C16H30N2O4 [C2] was studied in r2SCAN+rVV10 shifted to the HSE06 gap, where its direct-transition absorption onset at α = 1 × 10⁴ cm⁻¹ equals 6.71 eV, its computed blueshift of the absorption onset from the bandgap equals 0.07 eV, its direct-transition absorption onset at α = 10 × 10⁴ cm⁻¹ equals 7.09 eV, its α_dir(589 nm) equals 0.00 per μm and its ideal PCE at 0.5 μm absorber thickness (direct transitions only) equals 0.0 %. Within r²SCAN, GaZn5Rh2 [Pbam] is found to have a gallium 4p occupation number per atom of 2.9 and a centroid of the occupied Ga 4p PDOS (E_F = 0) of -4.40 eV. Cd2MgO3 [Cc] was studied in r2SCAN + SOC, where its valence-band spin-splitting energy equals 0.00 meV, its valence-band spin-splitting constant equals 0.05 eV Å and its energy separation of the spin-split conduction bands equals 0.00 meV. Within r2SCAN+rVV10 shifted to the HSE06 gap, C2H7BaO8P [P21/c] is found to have a direct-transition absorption onset at α = 1 × 10⁴ cm⁻¹ of 6.90 eV, a computed blueshift of the absorption onset from the bandgap of 0.10 eV, a direct-transition absorption onset at α = 10 × 10⁴ cm⁻¹ of 6.92 eV, an α_dir(589 nm) of 0.00 per μm and an ideal PCE at 0.5 μm absorber thickness (direct transitions only) of 0.0 %. Sn2RhMg6 [P-62m] was studied in r²SCAN, where its cell volume per atom equals 20.9 Å^3/atom. Fe2ZnO4 [P3m1] was studied in r2SCAN+U, where its computed E_g equals 1.71 eV. When Fe2ZnO4 (spinel, Fd-3m) is measured, the band gap is 1.9 eV. beta-Sr2SiO4 [P21/c] was studied in r²SCAN, where its silicon 3p occupation number per atom equals 0.9, its occupied Si 3p band centre relative to the VBM equals -3.46 eV, its oxygen 2p occupation number per atom equals 5.3 and its occupied O 2p band centre relative to the VBM equals -1.91 eV. BiIn2 [Cmcm] was studied in r2SCAN+rVV10, where its real part of the relative permittivity at 633 nm equals -18 and its imaginary part of the dielectric function at 633 nm equals 28. SnCuF5 [C2/c] was studied in r²SCAN, where its cell volume per atom equals 14.8 Å^3/atom. Within r²SCAN, WRh5Pt6 [Immm] is found to have an absorption cross section per unit volume of a small sphere in water from 400 to 700 nm of 8.1 μm²/μm³ and an absorption cross section per unit volume of a small sphere in water from 700 to 1350 nm of 2.1 μm²/μm³. Within r²SCAN, AlPtPdLa [R3m] is found to have a L* of 75, a CIE a* of 13, a CIE b* of 2 and a chroma in the CIE L*a*b* colour space of 13. Within r2SCAN+rVV10, C19H15OP [P-1] is found to have an avg. Bader vol. (C) of 11.4 Å3, an avg. Bader vol. (H) of 6.6 Å3, an avg. Bader vol. (P) of 17.3 Å3 and an avg. Bader vol. (O) of 18.0 Å3.